| crystal | system | functional | remark | result |
|---|---|---|---|---|
| β-Si3N4(0001) with 6.0 NH2 and 6.0 NH per nm² | band of the symmetric N-H stretch of weakly hydrogen-bonded NH2 bonded to Si (one mode per cell) at the reacting site after the step N-HfCl3* + N2H4 → N-HfCl2(NHNH2)* + HCl (earlier: HfCl4 binds at N-H and loses Cl as HCl), 1.5 nm² cell | GGA-PBEsol | not checked against measurements; the product may have lower forms; rough, from few k-points | IR intensity per cell summed over both in-plane directions 240 km/mol |
| a-InGaZnO4 terminated by OH at an areal density of 6.9 nm⁻² | band of the antisymmetric C-H stretch of CH3 bonded to Si (4 modes per cell) at the reacting site before the step O-H* + O-SiMe2(NMe2)* → (O)2SiMe2* + HNMe2 (earlier: SiMe2(NMe2)2 binds at O-H and loses NMe2 as HNMe2), cell area 1.2 nm² | GGA-PBEsol | one small patch, and a learned potential made the glass | avg. bond length (stretching bonds) 1.104 Å |